Calculated properties

Q: What does r2SCAN+rVV10 give for a surface Ta atom (bonded to 5 N, and to C of the adsorbate; 0.6 Å below the adsorbate-free surface's top heavy atom; one of 2 alike) beside intact adsorbed thiophene on bare cubic TaN(100), distorted (coverage 0.65 per nm²) (remark: the thin slab distorts; the surface is metastable, as it has a lower form)?
A: The shortest Ta–N bond is 2.18 Å, the d_max(Ta–N) is 2.30 Å and the interatomic distance of the Ta-C bond (substrate to adsorbate) is 2.31 Å.